Calculated properties

Calculations on the (100) face of SrLaGe$_{4}$ (#119) (slab thickness = 4.5 Å) with HSE06 (remark: doubtful: it includes the strain energy of another functional's geometry) yield a surface energy of 0.8 J/m².
With r2SCAN+D3(BJ)-ATM, we obtain for the (110) surface of CuBO2 (I-42d) (6.1 Å film) a surface energy of 0.7 J/m².
With PBEsol, we obtain for cubic Ca2CoWO6 (Fm-3m, #225) (remark: doubtful: the cell isn't fully relaxed) a formation energy of -2.3 eV per atom.
With PET-OMat-S (machine-learned potential), we obtain for ordered W$_{0.75}$Mo$_{0.25}$ (#139) a formation energy of 0.0 eV per atom.
With r2SCAN+SOC, we obtain for Hf substituting for Zr in Zr4PtGa (I422) (1 in 16) a density of states within about 0.4 eV of the Fermi level of 0.979 states/eV per atom.
With r2SCAN, we obtain for the (110) face of Ta$_{5}$W$_{4}$Ru (#123) (slab thickness = 6.8 Å) a mean distance to the nearest neighbour of 2.712 Å, a distance between the film's outermost nuclei of 4.550 Å and a shortest distance between two atoms of 2.589 Å.
With r2SCAN+D3(BJ), we obtain for a neutral V vacancy in VTaO4 (P2/c) (24-atom cell) a net spin moment of the cell of 3 μB and a largest spin moment on one atom of 0.891 μB.
With GAM, we obtain for the (110) surface of Y3Te2Se (I4/mmm) (8.9 Å film) a work function of 2.8 eV.
Calculations on the (11-20) face of BaMgPdAl (#160) (slab thickness = 8.9 Å) with HSE12s yield a calculated band gap of 0.0 eV.
With rMS-RPBEl, we obtain for Pb$_{Bi}$ in BaPd$_{4}$BiP$_{2}$ (#123) (1/4 substitution) a density of states within about 0.4 eV of the Fermi level of 0.610 states/eV per atom.
Calculations on Ag$_{Pt}$ in Mg$_{4}$IrPtAl$_{2}$ (#187) (1/4 substitution) with r2SCAN yield a lattice constant a of 4.352 Å, a lattice constant c of 8.657 Å, a mean distance from the doped site to its 11 nearest neighbours of 2.846 Å and a change in volume per atom of 1.107 %.
With HSE06, we obtain for neutral V$_{Ir}$ in IrGaO$_{4}$ (#109) (24-site supercell, all Δμ = 0 relative to the elemental phases) (remark: doubtful: it includes the strain energy of another functional's geometry) a formation energy of 9.2 eV.
With HSE06, we obtain for the (100) face of Mn$_{2}$Ga$_{3}$ (#83) (slab thickness = 9.0 Å) a magnetic moment of 1.5 μB per atom.
Calculations on the (100) face of LaIrGa$_{3}$ (#107) (slab thickness = 6.4 Å) with PBEsol yield a work function of 4.0 eV.
Calculations on Ag$_{Au}$ in A15 Ta$_{3}$Au (1/8 substitution) with SG4 (remark: doubtful: it includes the strain energy of another functional's geometry) yield a substitution energy of 1.2 eV.
With r2SCAN, we obtain for ordered Sn$_{0.5}$Ge$_{0.5}$Te (#6) a lattice constant a of 4.551 Å, a lattice constant b of 4.339 Å and a lattice constant c of 12.57 Å.
With PBEsol, we obtain for Mg$_{3}$Y$_{2}$CuAu (#38) a formation energy of -0.3 eV per atom.
With mTASK, we obtain for neutral V$_{Ti}$ in Ti$_{2}$AlC (#166) (28-atom simulation cell) a density of states within about 0.4 eV of the Fermi level of 0.413 states/eV per atom.
Calculations on the (001) surface of EuGa (C2/m) (5.2 Å film) with HSE06 (remark: doubtful: it includes the strain energy of another functional's geometry) yield a surface energy of 0.5 J/m².
Calculations on ε-Fe$_{5}$Al$_{8}$ with HSE06 yield a density of states within about 0.4 eV of the Fermi level of 0.293 states/eV per atom, a spin polarisation near the Fermi level of -10.03 % and a largest spin moment on one atom of 2.843 μB.
With r2SCAN+D3(BJ), we obtain for Bi2In2STe5 (P2/m) a density of 6.918 g/cm³, a mean distance to the nearest neighbour of 2.953 Å, a lattice constant a of 7.325 Å, a lattice constant b of 4.265 Å, a lattice constant c of 10.43 Å and a β of the conventional cell of 103.9 °.
Calculations on a neutral In vacancy in Ni6In2C (Fm-3m) (36-atom cell) with HISS yield a density of states within about 0.4 eV of the Fermi level of 0.323 states/eV per atom.
Calculations on the (010) face of SrZnSn$_{2}$ (#11) (slab thickness = 13.5 Å) with r2SCAN+D3(BJ)-ATM (remark: doubtful: it includes the strain energy of another functional's geometry) yield a surface energy of 0.7 J/m².
Calculations on ordered TiSe$_{2.5}$S$_{0.5}$ (#6) with r2SCAN+D3(BJ) yield a volume of 21 Å³ per atom.